harmonic transition-state theory on rev-vdW-DF2 predicts that C–SiH bond scission in cyclo[C(CH₃)(SiH)CHCHCHCH]* giving (MeCp)* + SiH* on Si-terminated ZrSi₂(021) (lattice axes c < a < b) (remark: this method missed its lab check on barriers) has a 200 °C forward rate constant, log10(k/s⁻¹) of 11.0, a 300 °C forward rate constant, log10(k/s⁻¹) of 11.6, a 400 °C forward rate constant, log10(k/s⁻¹) of 12.0 and a log10 of the reverse rate constant in s⁻¹ at 300 °C, per site at unit coverages of 4.3.

HSE06-D3(BJ)//r2SCAN+rVV10 predicts that the etch step (*Si)2GeCl2 + HCl(g) → (*Si)GeCl3 + *SiH (HCl breaking the Ge-Si back bond; once the site has reacted with 1 HCl) on Si0.5Ge0.5(100)-(2×1), with one Cl on each dimer atom (at the Ge that starts bonded to Cl at 2.17, Cl at 2.19, Si at 2.41 and Si at 2.43 Å, whose 2.43 Å bond breaks, 1.22 nm² cell) (remark: includes the strain of a crowded layer; its k-points omit Γ, so the gap may be too wide; one random arrangement of the alloy) has a calculated initial thin-slab band gap including surface states of 1.89 eV, an energy of the highest occupied state of the initial slab, referenced to vacuum of -6.61 eV, a lowest unoccupied orbital energy of the initial slab on the absolute vacuum scale of -4.72 eV, a calculated electronic band gap of the thin slab in the transition structure, with surface states included of 1.06 eV and a calculated band gap of the thin slab with adsorbed products, including surface states of 2.00 eV.

rev-vdW-DF2 gives the band of the bend of OH bonded to two Hf (the highest in wavenumber of 4 such; one mode per cell) at the reacting site after the step O-H* + SiH3(NSi2H6) → O-SiH3* + disilazane on hydroxylated m-HfO₂(1̄11) with 2.3 terminal and 2.3 bridging OH groups per nm² (cell covering 1.3 square nanometres) (remark: such values missed their lab check in r2SCAN+rVV10; the product may have lower forms) a vibrational frequency in the harmonic approximation of 1039 cm⁻¹.

DFT (LDA) predicts that zinc blende AlN with P on 8.33% of the anion sites (fully relaxed Al₄₈P₄N₄₄ supercell) (remark: not checked against measurements) has a cell parameter a of 4.425 Å.

HISS gives C on O's site with added H near the interface of amorphous HfO2 on amorphous InGaZnO4 (1.0 Å into the amorphous InGaZnO4 from interface 2) (remark: one site in one model; includes a wider rearrangement of the stack; the passivant doesn't stay bonded at the defect; an unsure charge correction; not checked against measurements) a binding energy with respect to atomic H (positive = exothermic binding), q = +6 → +6 of 0.80 eV, a binding energy with respect to atomic H (positive = exothermic binding), q = +5 → +5 of 3.57 eV, a binding energy E_b referenced to an isolated H atom, positive for a bound state, for the Fermi level at the valence band maximum of amorphous InGaZnO₄ of 5.34 eV and an E_bind of H (isolated-atom reference, positive = stable against loss of the atom), E_F at mid-gap of amorphous InGaZnO₄ of 3.56 eV.

LAK on r2SCAN geometries predicts that a Ga atom (bonded to 4 O; 3.77 Å from the defect) at an O vacancy with one H 3.4 Å away (charge -1; as H on metal; the missing O was bonded to 3 In and 1 Zn; the metals nearest to the vacant site are Ga at 1.6 Å, In at 1.7 Å, In at 2.4 Å, Zn at 3.0 Å and In at 3.6 Å) in amorphous In-Ga-Zn-O (In:Ga:Zn = 2:1:1) (remark: such values missed their lab check; a learned potential made the glass; metals trap two of the electrons, and in HSE06 such forms are almost never as stable as charge +1) has a ⁷¹Ga NMR quadrupolar coupling parameter C_Q of 19.2 MHz.

rev-vdW-DF2//PBE0-D3(BJ) predicts that the gas-phase reaction CH3CH2N(CH3)CH3 → N(CH3)2 + C2H5 has a 298 K enthalpy of reaction of 315.3 kJ/mol.

DD-PBE0 gives amorphous indium silicon zinc oxide (In:Si:Zn = 3:1:2 in atomic ratio) with interstitial hydrogen (remark: a learned potential made the glass; not checked against measurements; some of its traps are shallow in r2SCAN, and may ionise in a larger cell) a standard deviation across sites of the energy of a hydroxyl next to two trapped electrons relative to the hydride in charge state -1 of 0.37 eV.

HISS predicts that a near-interface hydrogen interstitial in a-Al₂O₃/ML-MoS₂ (0.3 Å from interface 2 on the monolayer MoS₂ side, q = +1: bonded to 1 O, q = -1: bonded to 1 S) (remark: one site in one model; a metastable level in HSE06; the same calculation in HSE06 missed its lab check) has an ε(0/-1) − E_VBM (monolayer MoS₂) of 2.01 eV.

RPBE on r2SCAN+rVV10 geometries predicts that a short-circuited metal-ferroelectric-metal capacitor with (001)-oriented Pca21 Hf₀.₅Zr₀.₅O₂ and NbN(110) electrodes (cation-ordered monodomain film of 8 cation layers, rocksalt NbN electrodes strained to the film lattice, sharp interfaces, P relative to cubic fluorite) (remark: the same calculation in r2SCAN+rVV10 missed its lab check; includes any change in the interface's bonding) has a change in electron barrier height on polarisation reversal (pointing away from the electrode minus towards it) of 1.45 eV.

rev-vdW-DF2 predicts that an ordered monolayer of the carboxylic acid C8H8O2 (R-COOH → RCOO* + ½ H2, R = benzyl) on Ir(111) (clean surface) (surface density 5.24 molecules per nm², 2 in each cell) (remark: this kind of calculation missed its lab check; such changes were mostly too negative) has a Φ_coated − Φ_uncoated of -2.11 eV.

binary-encounter-Bethe (BEB) theory on G0W0 levels//ωB97X-D3(BJ) predicts that gaseous Ni(CO)3(N2) (name: tricarbonyl(dinitrogen)nickel) (remark: not checked against measurements) has a peak total electron-impact ionisation cross-section of 15.9 Å² and an energy of the electron-impact ionisation cross-section maximum of 102 eV.

r2SCAN+rVV10 + transition-state theory with a kT/h prefactor predicts that a Si dangling bond (backed by two N and one O) near the interface of Si4O5N2 on Si(001) (1.9 Å into the amorphous Si4O5N2 from interface 1, total charge 0, reaction: Si-H + H2S → Si-SH + H2) (remark: one path at one site in one model; an end point may not be fully relaxed; the products have a lower arrangement; not checked against measurements) has a common logarithm of the zero-point-corrected back-reaction rate in s⁻¹ at 125 °C of -12.5 and a common logarithm of the zero-point-corrected back-reaction rate in s⁻¹ at 400 °C of -1.9.

r2SCAN-D4//rev-vdW-DF2 gives the sublimation In2(dmae)2(Me)4(s) → In2(dmae)2(Me)4(g) (molecular crystal, space group Pna21) (remark: the same calculation in rev-vdW-DF2 missed its lab check on differences between like compounds) a static-lattice sublimation energy of 112.1 kJ/mol, an enthalpy of sublimation at 298 K of 107.6 kJ/mol and a D4 contribution to ΔE_sub (static) of 72.1 kJ/mol.

ωB97X-D3(BJ) gives the pre-reaction complex of the gas-phase ligand exchange W(CH₃)₆ + Zn(C₂H₅)₂ → W(C₂H₅)(CH₃)₅ + Zn(C₂H₅)(CH₃) (in the singlet electronic state) an interatomic distance R(W-C) for the bond cleaved during the reaction of 2.14 Å, a Mayer bond order of the reaction's scissile W–C bond of 1.08, an interatomic distance R(Zn-C) for the bond cleaved during the reaction of 1.96 Å, a Mayer bond order of the reaction's scissile Zn–C bond of 0.95, a W-C bond distance (bond that forms during the reaction) of 4.06 Å and a Mayer bond order of the W–C bond formed in the reaction of 0.03.

r2SCAN+rVV10 gives the reaction SiH2Cl2(g) + H* → SiH2Cl* + HCl(g) (exchange with a surface group; the molecule's Cl atom bonds to the surface group's H atom, and the rest of the molecule stays on the surface) at a surface N atom on hydrogen-covered AlN(0001̄) (top layer 75% H-covered, surface cell of 1.00 nm²) an outward dipole moment of the cell at the transition state relative to the unreacted surface of -0.72 e Å and an outward dipole moment change Δμ per cell after the reaction step, relative to the surface before it, excluding any gas-phase product of -0.32 e Å.

harmonic transition-state theory on r2SCAN+rVV10//rev-vdW-DF2 predicts that MoBr₄* → MoBr₃* + Br* on Cl-precovered, Si-terminated tetragonal MoSi₂(112) (8.1 Cl/nm²) (1.24 nm² of surface per periodic cell) (remark: the same calculation in rev-vdW-DF2 missed its lab check on clean surfaces' barriers; the layer has a lower arrangement that the search missed; the saddle has no imaginary mode on a rigid slab; the surface itself rearranges; the layer rearranges into a higher form than its reference, and a lower one may exist; may include a further rebuilding of the surface; may be too fast, as any rise to the separated fragments isn't counted) has a log10 of the reactive sticking coefficient at 300 °C, neglecting site blocking by the layer of -17.8.

DFT-r2SCAN gives an O atom (bonded to 5 Zn; to 4 Zn without the defect; 3.60 Å from the defect) at interstitial H (charge -1; as a hydroxyl; nearest metals Zn at 2.5 Å, Zn at 2.5 Å, Zn at 2.5 Å, Zn at 2.6 Å and Zn at 3.1 Å) in amorphous In-Zn oxide (In:Zn = 1:5) (remark: such values missed their lab check; a learned potential made the glass; it may ionize in a larger cell; metals trap two of the electrons, and in HSE06 such forms are almost never as stable as charge +1) a nuclear quadrupole coupling constant C_Q of ¹⁷O of 2.49 MHz and an electric-field-gradient (EFG) asymmetry η of 0.64.

r2SCAN on r2SCAN+rVV10 geometries predicts that reacted SiHCl3 (split into ClSi (on Ta), H (on Ta) and 2 × Cl (on Ta)) on adsorbate-free Ta (110) facet (coverage = 0.81/nm2) (remark: other products may be lower) has a Φ (with adsorbate) of 4.85 eV.

DFT-HSE06 gives a pair made of N on the O site and an Al monovacancy (N_O–V_Al) in theta-Al₂O₃ (charge 0, spin 1, on the Al site with 4 O at a mean 1.77 Å and the O site with 3 Al at a mean 1.83 Å, about Cs symmetry, nucleus: O with 4 Al at 1.84 to 1.99 Å, 2.55 Å from the atom with the most spin, mean of 2 alike) a ¹⁷O hyperfine coupling (A_xx + A_yy + A_zz)/3 of -4.43 MHz, an axial component of the ¹⁷O hyperfine tensor, (A∥ − A_iso)/2 of -1.89 MHz, an e²qQ/h for ¹⁷O of -1.01 MHz, an EFG asymmetry (V_xx − V_yy)/V_zz of 0.20, a Voronoi spin population of the atom of 0.020 electrons and a s-orbital spin population in the atom's PAW sphere of 0.001 electrons.

DFT-HSE06 predicts that a pair made of Bi at a substitutional site and a Si interstitial (Bi_Si–Siᵢ) in diamond cubic Si (Fd3̄m) (charge 0, spin 1/2, about Cs symmetry, nucleus: Si with 4 Si at 2.29 to 2.36 Å, 3.69 Å from the atom with the most spin, mean of 2 alike) (remark: the isotropic part lacks core polarization) has an isotropic HFCC of ²⁹Si of -34.2 MHz and an anisotropic HF interaction constant b for ²⁹Si (defined by A∥ = a + 2b) of -1.64 MHz.

r2SCAN ΔSCF on r2SCAN+rVV10 geometries gives a C atom (bonded to O and Mo; one of 5 alike) of intact adsorbed Mo(CO)6 on pristine (010) facet of β-phase Ga₂O₃ (coverage = 0.73/nm2) (remark: not checked against measurements; the surface is metastable, as it has a lower form; less sure, as electrons probably drifted into a level that the hole pulls down) a core-level C 1s binding-energy shift relative to C bonded to O and Mo in gaseous hexacarbonylmolybdenum of -0.01 eV and a final-state (screening) part of the C 1s shift (relative to C bonded to O and Mo in gaseous hexacarbonylmolybdenum) of -1.11 eV.

DFT-HSE06 gives a pair made of Al on the Zr site and Ta on the Zr site (Al_Zr–Ta_Zr) in baddeleyite (ZrO₂) (charge +1, spin 1/2, about C1 symmetry, nucleus: O with 3 Zr at 2.04 to 2.19 Å, 2.78 Å from the atom with the most spin) (remark: a lower, rearranged state exists) a principal component of A(¹⁷O) with the smallest absolute value of -1.12 MHz, a ¹⁷O principal hyperfine coupling constant (middle by magnitude) of -1.45 MHz, a principal component of A(¹⁷O) with the largest absolute value of -21.6 MHz and a core-polarisation term of the isotropic ¹⁷O HFCC of 5.59 MHz.

transition-state theory on HSE06-D3(BJ)//r2SCAN+rVV10 with a CCSD(T) cluster correction predicts that the etch step (*C)3Si• + CH3F(g) → (*C)3SiF + CH3(g) (the dangling bond taking F from CH3F) on (0001)-oriented 4H-SiC in which every outermost silicon atom carries one hydrogen atom (computational cell spanning 0.98 nm² in the surface plane) (remark: this method missed its lab check on barriers; a barrierless path may exist; on the hexagonally stacked one of this polytype's two terraces; semilocal DFT tends to lower or remove radicals' barriers) has a log₁₀[r(1 Torr, 25 °C)/s⁻¹] for reaction from the gas phase (r per free site) of -9.3, a log₁₀[r(1 Torr, 250 °C)/s⁻¹] for reaction from the gas phase (r per free site) of -3.6, a log₁₀[r(1 Torr, 600 °C)/s⁻¹] for reaction from the gas phase (r per free site) of -0.4 and a log₁₀ of the surface reaction rate constant k (s⁻¹) from the adsorbed state at 25 °C of -2.1.

r2SCAN-D4/SMD//B3LYP-D4 gives the aqueous oxidation of the In-As bond of In(OH)2(H2O)-AsH2 (a cluster model of InAs) by H2O2 (no further explicit waters, etchant at 1 mol/L, multistep oxidation) (remark: this method missed its lab check; includes the metal's uptake of water; the metal may hold too few waters) a relative Gibbs energy of the pre-reactive complex (25 °C, separated reactants as zero) of -7.0 kJ/mol, a Gibbs energy of the first transition state relative to the separated reactants (As-O forms, O-O breaks and H transfer, 25 °C) of 65.2 kJ/mol, a Gibbs energy of I1 relative to the free reactants, with the bond whole and no new non-water group on the metal once the oxidant has split, at 25 °C of -238.6 kJ/mol, a relative free energy of the second intermediate (reference: separated reactants), bond not yet broken, oxidant already split, no new ligand apart from water on the metal, 25 °C of -254.5 kJ/mol, a Gibbs energy ΔG of transition state 3 (indium–oxygen bond formation) at 25 °C with respect to the reactants at infinite separation of -239.0 kJ/mol and a Gibbs energy of the third intermediate relative to the separated reactants (with the bond whole and a new group other than water on the metal after the oxidant has split, 25 °C) of -253.0 kJ/mol.

rev-vdW-DF2 gives atomic Ta adsorbed on Al-terminated Al3Ta(110) precovered with 8.6 C per nm² (1.4 nm² cell) (remark: the surface itself rearranges; an adsorbed atom has sunk below the surface; the layer has a lower arrangement that the search missed; may include a further rebuilding of the surface) an adsorption-induced work function change of 0.09 eV and a highest harmonic vibrational frequency of the adsorbate of 178 cm⁻¹.

optB88-vdW on rev-vdW-DF2 geometries predicts that an ordered monolayer of the carboxylic acid C9H18O2 (R-COOH → RCOO* + ½ H2, R = octyl) on bare (001) facet of the β polymorph of Mo₂N (surface density 3.69 molecules per nm², 2 in each cell) (remark: this kind of calculation missed its lab check; r2SCAN+rVV10's magnetism here may be an artefact; such changes were mostly too negative; noisy by about 0.05 eV) has a Φ_coated − Φ_uncoated of -0.86 eV.

HSE06 (partly with r2SCAN force constants) + T-matrix gives interstitial B in zinc-blende InAs (F-43m) (charge +1) (remark: not checked against measurements; the defect's scattering is probably a little low; a charged defect's resonance can depend on the cell's size; from a small supercell, whose images affect the defect strongly) a lowest resonance frequency of phonon scattering from scattering phase shifts, sharp and broad resonances alike of 1.3 THz.

DFT-r2SCAN predicts that W replacing Al at the coincidence-site interface joining the (110) face of NiAl to the (110) face of body-centred cubic Ta (energetically preferred site, coverage of one solute per 0.70 nm², surface cells matched 2:3, misorientation 0°, Ta in-plane strains 0.1% and 0.1%) (remark: an idealized interface, with no sites tried inside the Ta) has a nearest Ni neighbor distance of the W solute of 2.46 Å, a nearest Ta neighbor distance of the W solute of 2.62 Å, a nearest Al neighbor distance of the W solute of 2.87 Å, a Bader charge of the W solute of 0.01 e and a Voronoi cell volume of the W solute of 13.3 Å3.

r2SCAN+rVV10 predicts that the reaction Si-Si + H2 → Si-H + H-Si of one molecule with one Si-Si bond in amorphous SiOₓ with x = 1.75 (modelled as Si40O70) (at one 2.37 Å bond picked for a low transition state and for a low product, with the attacked Si bonded to 3 O and 1 Si, and the leaving Si to 3 O and 1 Si at angles of 107°, 110° and 112° to the bond, with the molecule beside it, before it reacts) (remark: the glass is a bond-switching model) has a Si–Si distance between the attacked center and the leaving atom of 2.37 Å, an interatomic distance from the attacked Si center to the attacking H of the reacting molecule of 3.36 Å, an interatomic distance between the reacting molecule's attacking H and the migrating H of 0.75 Å and a separation between the departing silicon and the hydrogen being transferred of 4.09 Å.

rev-vdW-DF2 predicts that the reaction Ti(CH3)Cl3* + Si* → Ti(CH3)Cl2* + SiCl* on Si/Ti-terminated C54-TiSi2(131) (axes a < b < c) (remark: this method puts whole depositions too far uphill) has a reaction energy relative to isolated adsorbed species, without coadsorbate interactions of 0.14 eV.

CCSD(T)//ωB97X-D3(BJ) predicts that the gas-phase dissociative ionization e⁻ + GeMe3Et → GeMe2Et + CH3⁺ + 2 e⁻ (remark: not checked against measurements) has a thermochemical threshold at 0 K of 13.29 eV.